{"compound": "amorphous InGaZnO4 quenched at 3 K/ps", "system": "O atom (bonded to 2 In, 1 Ga and 1 Zn; 2.87 Å from the defect) at an O vacancy holding two H (charge 0; as two H on metals; the missing O was bonded to 2 In and 1 Ga; nearest metals Ga at 1.9 Å, In at 2.0 Å, In at 2.5 Å, Zn at 3.1 Å and Ga at 3.4 Å)", "method": "LAK on r2SCAN geometries", "remark": "such values missed their lab check; a learned potential made the glass; the sign means little, as η is near 1", "C_Q (e²qQ/h) of ¹⁷O [MHz]": 2.25}